Computed values

DFT (r2SCAN) gives iridium replacing cobalt in L21 TiCo₂Al (1/16 substitution) a D(E) averaged from about 0.4 eV below to about 0.4 eV above E_F of 0.331 states/eV per atom, a spin polarization near the Fermi level of 88.95 %, a net spin magnetization integrated over the cell of 7.999 μ_B and a largest atomic spin magnetic moment of 0.910 μ_B. MS-B86bl gives cadmium replacing aluminum in Pd₂Al (Pnma) (1/8 substitution) a substitutional energy of 2.0 eV. DFT (r2SCAN) gives a neutral N vacancy in Ti3InN2 (P63/mmc) (48-atom cell) a D(E) averaged from about 0.4 eV below to about 0.4 eV above E_F of 0.513 states/eV per atom. DFT (LDA) predicts that MgZn₂S₂Se(010) surface (Imm2) (11.8 Å thick) (remark: doubtful: it includes the strain energy of another functional's geometry) has a surface energy per unit area of 0.6 J/m^2. WC gives L21 TaCo₂Ga(110) surface (6.2 Å thick) a D(E) averaged from about 0.2 eV below to about 0.2 eV above E_F of 0.829 states/eV per atom. DFT-PBEsol predicts that TaRh₃(0001) surface (R3̄m) (11.0 Å thick) has a work function of 5.0 eV. hybrid DFT (HSE06) predicts that the (110) surface of MgHgSe2 (I-42d) (4.2 Å film) has a calculated band gap of 2.8 eV. DFT (r2SCAN) predicts that a neutral indium antisite on the cobalt site in Co₄InSe₈ (F4̄3m) (supercell of 26 atoms) has an average outward movement of the atoms coordinating the defect site of 0.274 Å and a largest displacement magnitude among host-lattice atoms of 0.394 Å. hybrid DFT (HSE06) predicts that LaHf₂Ir₂ (I4/mmm) has a D(E) averaged from about 0.2 eV below to about 0.2 eV above E_F of 0.784 states/eV per atom. DFT (r2SCAN) predicts that zinc replacing aluminum (site 2 of 2) in ordered In₀.₅Al₀.₅Sb (R3m) (1/8 substitution) has a calculated widest band gap in the vicinity of the Fermi level of 0.783 eV and a calculated highest occupied to lowest unoccupied eigenvalue gap of 0.000 eV. PET-OMAD-S (machine-learned potential) gives Sr₄Ta₂PN₅ (P1) (mid pair) an E_int of the pair (< 0 for attraction) of -0.511 eV. hybrid DFT (HSE06) gives gadolinium niobate (C2/c) (remark: doubtful: it includes the strain energy of another functional's geometry) a formation enthalpy of -3.2 eV atom⁻¹.